Simulation summary

Calculations on zincblende GaN with 8.33% In cation substitution (zero stress, one Ga₄₄In₄N₄₈ special quasirandom structure (SQS)) with HSE06 on r2SCAN+rVV10 geometries (remark: not checked against measurements) yield a VBM position with the wurtzite VBM as zero, anion-aligned of 0.01 eV and a CBM relative to wurtzite CBM (aligned at the anions) of -0.19 eV.

With HSE06 on r2SCAN+rVV10 geometries, we obtain for rock-salt AlN doped with 25 at.% Sc (cation basis) (zero stress, one Al₃₆Sc₁₂N₄₈ special quasirandom structure (SQS)) (remark: not checked against measurements) a VBM position with the wurtzite VBM as zero, anion-aligned of 1.05 eV and a CBM relative to wurtzite CBM (aligned at the anions) of -0.27 eV.